Within the filling of voids (a learned potential's choice of filling), Ba2 Bi3 Pa1 in Fddd is found to have an inserted N per f.u. of 1.